DFT results

With r2SCAN+rVV10, we obtain for MoW₃S₈ (P6̄m2, #187) a calculated density of 6.319 g/cc, a mean NN distance of 2.404 angstrom, a lattice constant a of 6.339 angstrom, a lattice parameter c of 6.826 angstrom and an average S-site bond length (3 nearest neighbors) of 2.405 angstrom.